low-density a-InGaZnO4 (ρ = 5.53 g/cm³), H atom (neighbours Zn at 1.76 Å (which has 3 O), In at 1.94 Å (5 O); nearest O at 2.44 and 2.51 Å) at interstitial H (charge -1; as H on metal; nearest metals Zn at 1.8 Å, In at 1.9 Å, Zn at 2.5 Å, Ga at 2.8 Å and In at 3.1 Å)
functional: LAK on r²SCAN geometries
remark: such values missed their lab check, which had only other elements; a learned potential made the glass; usually not the lowest form at this charge
²H quadrupolar coupling constant (C_Q): -0.033 MHz
EFG tensor asymmetry: 0.71